| crystal | space group | theory | net magnetic moment [μB per atom] |
|---|---|---|---|
| RbFeCl3 | Imm2, orthorhombic | PBE | 0.00 |
| Mg2HgF6 | Pnma, orthorhombic | r2SCAN | 0.00 |
| Li4Ta2S7 | C2/m, monoclinic | r2SCAN | 0.00 |
| BaSr6Pd | I4/m | r2SCAN | 0.00 |